Calculated properties

Task: estimate the r²SCAN on HSE06 geometries result for the C_O-Sc_Hf complex in monoclinic HfO2 (space group P2_1/c) (charge +2, spin 1/2, on the O site with 3 Hf at a mean 2.08 Å, about C1 symmetry, nucleus: Hf with 7 O at 2.07 to 2.21 Å, 2.9 Å from the atom with the most spin).
Answer: net spin on the atom (in its Voronoi cell) 0.011 electrons

Q: What does DD-PBE0 on HSE06 geometries give for Se_O in monoclinic O2Zr (space group P2_1/c) (charge +3, spin 1/2, on the O site with 3 Zr at a mean 2.09 Å, about C1 symmetry, nucleus: Se with 2 O at 1.90 to 2.04 Å and 4 Zr at 2.58 to 3.03 Å, part of the defect and with the most spin) (remark: this charge is never the stable one)?
A: The net spin on the atom (in its Voronoi cell) is 0.474 electrons.

Q: What does PBEsol on HSE06 geometries give for Au_Si in 4H-CSi (space group P6_3mc) (4H polytype, charge -1, spin 1, on the hexagonal site of Si, about Cs symmetry, nucleus: Si with 4 C at 1.83 to 1.89 Å, 3.16 Å from the atom with the most spin, mean of 2 alike) (remark: the ground state is unsure)?
A: The net spin on the atom (in its Voronoi cell) is 0.007 electrons.

Q: What does HSE give for Zn on Si's site next to interstitial Co in diamond cubic Si (space group Fd-3m) (charge 0, spin 1/2, about Cs symmetry, nucleus: Si with 3 Si at 2.33 to 2.37 Å, 1 Zn at 2.44 Å and 1 Co at 2.64 Å, 2.64 Å from the atom with the most spin, mean of 2 alike) (remark: the ground state is unsure; may be spin-contaminated)?
A: The net spin on the atom (in its Voronoi cell) is -0.038 electrons, the net s spin on the atom (in its PAW sphere) is 0.002 electrons and the net p spin on the atom (in its PAW sphere) is -0.018 electrons.